HSE06, as a correction to r2SCAN+rVV10 gives the (100) surface of MnGeO4 in Pnma an ionization energy (HSE06) of 9.45 eV and an E_vac − EC (HSE06) of 6.11 eV.